compound, space group, system, functional, remark, result
pristine NiAl (110) facet, -, "C atom (bonded to 3 H and Si; one of 3 alike) of intact adsorbed SiMe3F, coverage 1.08 per nm²", r2SCAN+rVV10, -, C–H bond length 1.09 Å; C–Si bond length 1.85 Å; height above the topmost non-hydrogen atom of the adsorbate-free surface 3.7 Å
clean Rh(111), -, "C atom (bonded to H and 2 C, and to Rh of the surface; C-C 1.44 to 1.46 Å, C-surface Rh 2.20 Å) of intact adsorbed Ru(EtCp)2, coverage 1.01 per nm²", r2SCAN+rVV10, "partly dissociated, with a bond stretched by over 18%", C–H bond length 1.08 Å; height above the topmost non-hydrogen atom of the adsorbate-free surface 2.4 Å
(101)-oriented α-cristobalite SiO2 with a single-silanol surface concentration of 4.9 × 10¹⁴ cm⁻², -, "C atom (in a molecule with no bond to the surface; bonded to H and 2 C; one of 5 alike) of intact adsorbed benzaldehyde, coverage 0.61 per nm²", r2SCAN+rVV10, -, C–H bond length 1.08 Å; minimum C–C bond length 1.38 Å; maximum bond distance r_max(C–C) 1.40 Å; height above the topmost non-hydrogen atom of the adsorbate-free surface 1.6 Å
"hydroxylated monoclinic HfO2(-111), with 2.3 terminal OH and 2.3 bridging OH per nm²", -, "C atom (bonded to 3 H and C; one of 3 alike) of intact adsorbed AlEt3, coverage 0.76 per nm²", r2SCAN+rVV10, a bond of the surface opens, C–H bond length 1.09 Å; length of the C–C bond 1.54 Å; height above the topmost non-hydrogen atom of the adsorbate-free surface 2.4 Å
(0001)-oriented α-Al2O3 with its surface hydroxylated to 15.3 bridging OH per nm², -, "C atom (bonded to H, O and 2 C) of intact adsorbed AlMe2(OiPr), coverage 0.73 per nm²", r2SCAN+rVV10, -, C–H bond length 1.10 Å; C–O bond length 1.42 Å; length of the C–C bond 1.52 Å; height above the topmost non-hydrogen atom of the adsorbate-free surface 3.4 Å
Mo(110)-(2×1) with 0.5 ML of O in threefold hollow sites, -, "C atom (bonded to 2 H and 2 C; C-C 1.52 to 1.53 Å) of intact adsorbed HexSH, coverage 0.89 per nm²", r2SCAN+rVV10, "at best metastable, as a reacted form is lower", C–H bond length 1.10 Å; height above the topmost non-hydrogen atom of the adsorbate-free surface 3.5 Å
Si0.5Ge0.5(100)-2×1 with 1 ML of H (one on every dimer atom), -, "C atom (in C9H24HfN3; bonded to 3 H and C; one of 3 alike) of the adsorbed product of the step Si-H* + Hf(NEtMe)4 → Si-Hf(NEtMe)3* + HNEtMe, coverage 0.82 per nm²", r2SCAN+rVV10, one random arrangement of the alloy; the product may have lower forms, C–H bond length 1.09 Å; length of the C–C bond 1.53 Å; height above the topmost non-hydrogen atom of the adsorbate-free surface 4.3 Å
clean Ru(0001), -, "C atom (bonded to 3 H and Pt) of intact adsorbed Pt(MeCp)Me3, coverage 0.99 per nm²", r2SCAN+rVV10, "partly dissociated, with a bond stretched by over 18%; at best metastable, as a reacted form is lower", C–H bond length 1.09 Å; C–Pt bond length 2.13 Å; height above the topmost non-hydrogen atom of the adsorbate-free surface 4.6 Å
clean NiSi(010) slab (Miller indices referred to the Pnma cell with b shortest), -, "C atom (in C2H6Al; bonded to 3 H and Al) of reacted AlMe3 (split into C2H6Al (on Ni and Si) and CH3 (on Si)), coverage 0.89 per nm²", r2SCAN+rVV10, "the thin slab distorts; the surface is metastable, as it has a lower form; other products may be lower", C–H bond length 1.09 Å; C–Al bond length 1.95 Å; height above the topmost non-hydrogen atom of the adsorbate-free surface 3.6 Å
bare C54-TiSi2(001), -, "C atom (in C3H9Pt; bonded to 3 H and Pt) of reacted Pt(MeCp)Me3 (split into C3H9Pt (on Si and Ti) and C6H7 (on Ti)), coverage 0.64 per nm²", r2SCAN+rVV10, "the thin slab distorts; the surface is metastable, as it has a lower form; other products may be lower", C–H bond length 1.09 Å; C–Pt bond length 2.13 Å; height above the topmost non-hydrogen atom of the adsorbate-free surface 3.5 Å
β-silicon nitride, "P63/m, no. 176", "C_N–H_i center, charge 0, Cs symmetry", RPBE at r2SCAN's lattice, -, bond length r(C–H) in the defect centre 1.111 Å
uncovered (111) face of CoSi2 with a terminal silicon–cobalt–silicon trilayer, -, "C atom (bonded to 3 H and C; one of 4 alike) of intact adsorbed Hf(NEtMe)4, coverage 0.91 per nm²", r2SCAN+rVV10, -, C–H bond length 1.09 Å; length of the C–C bond 1.52 Å; height above the topmost non-hydrogen atom of the adsorbate-free surface 4.0 Å